formula  space group  method  volume [A^3/atom]
tetragonal RbCsBr<sub>2</sub>F<sub>2</sub>  I4mm  optPBE-vdW  29.7